Computed values

Within SOGGA, a silicon substitutional on carbon (site 2 of 2) in C3 Ga1 Hf4 in P63/mmc, No. 194 (1 in 18) (remark: doubtful: it includes the strain energy of another functional's geometry) is found to have a substitution energy E_sub of 2.89 eV. Within SCAN+rVV10, the neutral lithium interstitial in Be1 P2 Sr2 in Cmc21, No. 36 (30-atom cell) is found to have a calculated ε(lowest unoccupied) − ε(highest occupied) of 0.000 eV. A neutral Co vacancy in shandite Co3Sn2Se2 in R-3m (28-atom cell) was studied in r2SCAN meta-GGA, where its largest host-atom relaxation distance equals 0.235 angstrom. Within rev-vdW-DF2, the (110) surface of HfZr4N in P-1 (11.1 Å film) is found to have an electronic density of states near the Fermi level (within about 0.2 eV) of 1.017 states/eV per atom. The (100) surface of ErSF in P4/nmm (3.7 Å film) was studied in sX-LDA (remark: not the ground state), where its calculated band gap Eg equals 3.78 eV. Within DFT-LDA, the (010) surface of InAl3P3As in Cm (9.9 Å film) (remark: doubtful: it includes the strain energy of another functional's geometry) is found to have an E_surf of 0.96 J/m². Within DFT (PBEsol), a slab model of the (100) surface of Mo1 Ta4 (about 11 Å thick ({210} on the underlying cubic axes), with Nb for the outermost Ta) is found to have a WF of 3.97 eV. Within r2SCAN meta-GGA, the neutral copper interstitial in As5 In6 P1 in R3, No. 146 (24-atom cell) is found to have a largest host-atom relaxation distance of 0.087 angstrom. Within rVV10, a neutral magnesium self-interstitial in Ge2 I6 Mg1 in P-1, No. 2 (36-atom cell, from the pure elements) is found to have a formation energy of 0.44 eV. A neutral zirconium vacancy defect in Cu6 Hf1 Zr1 in Pmm2, No. 25 (32-atom cell, from the pure elements) was studied in r2SCAN+SOC (remark: doubtful: it includes the strain energy of another functional's geometry), where its formation energy equals 2.65 eV. A neutral Ag vacancy (site 3 of 3) in Ag6Cu in R-3m (28-atom cell) was studied in r2SCAN meta-GGA, where its electronic density of states near the Fermi level (within about 0.4 eV) equals 0.258 states/eV per atom. Within rev-vdW-DF2, Cl7 I1 Mo2 O2 in P1, No. 1 (remark: doubtful: the cell and its end members may not have kept one structure) is found to have a ΔE_mix vs. I4 MoOCl4 and I4 MoOI4 of 6.153 meV atom⁻¹. An ultrathin sheet of Al1 Mn1 Te4 in P2/m, No. 10 (1 layer) was studied in mBEEF, where its spin polarization ratio near the Fermi energy equals 9.96 % and its highest spin magnetic moment among all atomic sites equals 3.447 μ_B. The (100) surface of BaPtAuBi2 in P21/m (10.0 Å film) was studied in HSE06 hybrid DFT, where its calculated band gap Eg equals 0.00 eV. Within r2SCAN meta-GGA, a neutral S vacancy in Y2TeS in P63/mmc (32-atom cell, from the pure elements) is found to have a formation energy of 5.24 eV. Within r2SCAN+D3(BJ), the (11-20) surface plane of Al3 In1 P3 Sb1 in R3m, No. 160 (4.1 Å film) is found to have an ionization potential of 5.85 eV. Within r2SCAN meta-GGA, Al substituting for Ga (11-fold site) in CoGa2 in P21/m (1 in 24) is found to have an electronic density of states near the Fermi level (within about 0.4 eV) of 0.370 states/eV per atom. Within HSE06 hybrid DFT, Sc2 Se1 Te1 in R3m, No. 160 is found to have an elastic stiffness c33 of 147.4 GPa, an elastic stiffness c44 of 58.59 GPa and a νH of 0.253. The (001) surface plane of Al1 K1 S2 in C2/c, No. 15 (7.6 Å film) was studied in HSE06 hybrid DFT, where its calculated min. direct gap equals 4.041 eV. A slab model of the (110) surface of Al1 Nb1 Rh1 Ru1 (about 8 Å thick, with Cu for the outermost Al) was studied in TM, where its WF equals 4.58 eV. Within DFT (PBEsol), a molybdenum substitutional on titanium (site 3 of 3) in Mg1 N6 Ti5 in C2/m, No. 12 (1 in 15) is found to have a substitution energy E_sub of 2.78 eV. A neutral copper vacancy defect in Cu1 Se1 Y2 in R-3m, No. 166 (28-atom cell) was studied in HSE12s, where its electronic density of states near the Fermi level (within about 0.4 eV) equals 0.643 states/eV per atom. Within PET-MAD-S 1.6 (machine-learned potential), a neutral iridium vacancy defect (site 3 of 5) in Ir7 Nb5 in Pmm2, No. 25 (24-atom cell, Ir-rich) is found to have a formation energy of 2.32 eV. Ga2 O1 Sc4 in I4/mmm, No. 139 was studied in DFT (PBEsol), where its cell volume per atom equals 18.0 Å3/atom. The (10-11) surface plane of Mg1 Zr2 in C2/m, No. 12 (8.2 Å film) was studied in SevenNet-l3i5 (machine-learned potential), where its E_surf equals 0.81 J/m². The (110) surface plane of Ga1 In1 La2 in Fm-3m, No. 225 (16.2 Å film) was studied in rev-vdW-DF2, where its electronic density of states near the Fermi level (within about 0.2 eV) equals 0.738 states/eV per atom. The neutral hydrogen interstitial in Bi2 Ni1 O6 Pt1 in R3, No. 146 (30-atom cell) was studied in BEEF-vdW, where its cell spin magnetic moment equals 5.001 μ_B and its highest spin magnetic moment among all atomic sites equals 1.497 μ_B. Measurements on Ni3Fe (Pm-3m) find an ordered moment of 2.97 μB (Cu3Au type (L1_2), for Fe, 298 K, neutron diffraction and magnetization). Within DFT (PBEsol), L12 Ni3Fe in Pm-3m is found to have an electronic density of states near the Fermi level (within about 0.4 eV) of 0.869 states/eV per atom, a spin polarization ratio near the Fermi energy of -59.85 % and a highest spin magnetic moment among all atomic sites of 2.870 μ_B. A (110) film of Mg4In3Ga2 (about 8 Å thick (on the ordered crystal's own axes)) was studied in MS1, where its electronic density of states near the Fermi level (within about 0.2 eV) equals 0.394 states/eV per atom. Within DFT (PBEsol), K2 Mg1 S4 Sn1 in I-42m, No. 121 is found to have an elastic stiffness c33 of 91.30 GPa, an elastic stiffness c44 of 10.93 GPa, an ω_max(Γ) of the simulation cell of 364.3 cm⁻¹, a νH of 0.256, a vL (polycrystal) of 3.977 km/s and a vt (polycrystal) of 2.278 km/s. Within optPBE-vdW, Fe3 Ga2 Ge3 Si1 in Cmcm, No. 63 (remark: doubtful: it includes the strain energy of another functional's geometry) is found to have a ΔE_mix vs. Cmcm Fe3Ga2Si4 and Cmcm Fe3Ga2Ge4 of 10.89 meV atom⁻¹. Within DFT (PBEsol), a neutral P vacancy (next to 4 Ga) in Ga3AlP4 in I212121 (32-atom cell) (remark: doubtful: the moment doesn't fit the electron count, so bands are partly filled on this k-mesh) is found to have a cell spin magnetic moment of 0.645 μ_B and a highest spin magnetic moment among all atomic sites of 0.056 μ_B.